First-principles data

According to rev-vdW-DF2, the reaction Ru(cymene)(tmm)* → Ru(cyclo[C(C(CH3)2)CHCHC(CH3)CHCH])(tmm)* + H* on Ru(0001) precovered with 5.0 H per nm² (1.59 nm² cell, cymene: p-cymene, tmm: trimethylenemethane) (remark: the search may have missed a lower arrangement of the layer) has a C–H distance in the transition state, breaking bond of 1.44 Å, a TS imaginary mode frequency with a frozen slab (absolute value) of 762 cm-1, a Bader charge on the adsorbate in the transition state (net) of -0.17 e and a zero-point energy contribution to the forward activation barrier of -0.14 eV.